The recoil ejection of N from the surface of free monolayer of h-BN (kick 50° from the outward normal at a random open azimuth to the N atom, which has 3 N-B bonds to the surface and is outermost, 4.06 nm² cell at 0 K, one trajectory after a recoil of 21.58 eV) was studied in r²SCAN molecular dynamics, where its instantaneous restoring force experienced by N at time 49.57 fs equals 0.36 eV/Å.